Computed values

Calculations on an O atom (bonded to 1 In and 2 Ga; 3.29 Å from the defect) at an O vacancy (charge +2; the missing O was bonded to 2 Ga and 1 Zn; nearest metals Ga at 2.3 Å, Ga at 2.8 Å, Zn at 3.4 Å and In at 4.0 Å) in reduced-density amorphous InGaZnO₄ (ρ = 5.24 g cm⁻³) with r²SCAN (remark: such values missed their lab check; a learned potential made the glass) yield a ¹⁷O quadrupole coupling C_Q (eQV_zz/h) of 4.63 MHz and an EFG asymmetry parameter η of 0.83.